First-principles data

Compound	Symmetry	Method	Result
monoclinic NpUCe2N4	P2/m, #10	r2SCAN meta-GGA	Ce 5d PDOS at EF (states/eV/Ce atom) 0.43; Ce 4f PDOS at EF (states/eV/Ce atom) 1.17; U 6d PDOS at EF (states/eV/U atom) 0.20; U 5f PDOS at EF (states/eV/U atom) 1.46; Np 6d PDOS at EF (states/eV/Np atom) 0.26; Np 5f PDOS at EF (states/eV/Np atom) 0.99
CaY3Pd4	P4/mmm	r2SCAN meta-GGA	Ca 3d PDOS at EF (states/eV/Ca atom) 0.31; Y 4d PDOS at EF (states/eV/Y atom) 0.70; Pd 4d PDOS at EF (states/eV/Pd atom) 0.15
orthorhombic Sn3Ni2Y3	Cmcm, #63	r2SCAN meta-GGA	Y 4d PDOS at EF (states/eV/Y atom) 0.49; Ni 3d PDOS at EF (states/eV/Ni atom) 0.34; Sn 5s PDOS at EF (states/eV/Sn atom) 0.016; Sn 5p PDOS at EF (states/eV/Sn atom) 0.20
tetragonal Ir9HfSc2	P4/mmm, #123	r2SCAN meta-GGA	Sc 3d PDOS at EF (states/eV/Sc atom) 0.63; Hf 5d PDOS at EF (states/eV/Hf atom) 0.53; Ir 5d PDOS at EF (states/eV/Ir atom) 0.93
La3IrGa3Si2	P-62m	r2SCAN meta-GGA	La 5d PDOS at EF (states/eV/La atom) 0.43; La 4f PDOS at EF (states/eV/La atom) 0.047; Ir 5d PDOS at EF (states/eV/Ir atom) 0.17; Ga 4s PDOS at EF (states/eV/Ga atom) 0.010; Ga 4p PDOS at EF (states/eV/Ga atom) 0.15; Si 3p PDOS at EF (states/eV/Si atom) 0.076
monoclinic Ta2Te3	P21/m, #11	r2SCAN+rVV10	Ta 5d PDOS at EF (states/eV/Ta atom) 0.54; Te 5s PDOS at EF (states/eV/Te atom) 0.009; Te 5p PDOS at EF (states/eV/Te atom) 0.12
CaNi3	R-3m	r2SCAN meta-GGA	Ca 3d PDOS at EF (states/eV/Ca atom) 0.15; Ni 3d PDOS at EF (states/eV/Ni atom) 0.73
rhombohedral SnAgNa2Cl6	R3, #146	r2SCAN+rVV10	Ag 4d PDOS at EF (states/eV/Ag atom) 0.16; Sn 5s PDOS at EF (states/eV/Sn atom) 1.04; Sn 5p PDOS at EF (states/eV/Sn atom) 0.015; Cl 3p PDOS at EF (states/eV/Cl atom) 0.26